compound & symmetry & system & functional & computed E$_{g}$ (LDA) [eV] \\
\hline
MoIn4 & Im-3m & compare: elements & DFT-LDA & 0.00 \\